1. monoclinic ordered Ga1.5Al0.5Se0.5Te2.5 (space group Cm): revPBE0 calculated widest gap near the Fermi level 1.895 eV, calculated gap between filled and empty levels 1.895 eV
2. Ba4SrIn6 (space group P-6m2): HSE density of states within about 0.4 eV of the Fermi level 0.592 states/eV per atom
3. monoclinic NaSO2Br (space group P21/m), (010) slab, 5.5 Å film: HSE ionization potential 7.1 eV
4. monoclinic ordered In0.8Ga0.2P0.2As0.8 (space group Cm), (010) slab, 4.2 Å film: HLE16 calculated band gap 2.2 eV